amorphous In-Ga-Zn oxide (In:Ga:Zn = 2:2:1), O atom (of a hydroxyl; neighbours Zn at 2.05 Å (which has 4 O), In at 2.21 Å (5 O), Zn at 2.21 Å (5 O); H at 0.986 Å; 0.99 Å from the defect) at interstitial H (charge -1; as a hydroxyl; nearest metals Zn at 2.5 Å, In at 2.7 Å, In at 2.8 Å, Ga at 2.9 Å and Zn at 2.9 Å) | HSE06 ΔSCF on r²SCAN geometries (remark: a learned potential made the glass; it may ionize in a larger cell; metals trap two of the electrons, and in HSE06 such forms are almost never as stable as charge +1; includes a lasting rearrangement of the glass; without the cell's charged background, about 0.2 eV higher per unit of positive charge) | O 1s core-level shift (CLS) from the mean O binding energy in the pristine film: 1.34 eV
hafnium silicate (HfSiO4) in I41/amd, no. 141, vacant Hf site, charge 0, atom: O with 1 O at 1.49 Å, 1 Si at 1.71 Å and 1 Hf at 2.35 Å, 2.3 Å from the defect | HSE06 ΔSCF on r²SCAN geometries (remark: such values missed their lab check) | binding-energy shift of the O 1s photoemission peak from its position in the defect-free material: 2.44 eV